Simulation summary

At the r²SCAN+rVV10 level, CsNaPbS2 (space group C2/m) shows an energy above hull of 46 meV/atom, a cohesive energy of 3.25 eV/atom, a density of 4.25 g/cm³ and a formation energy with spin-orbit coupling of -0.979 eV/atom.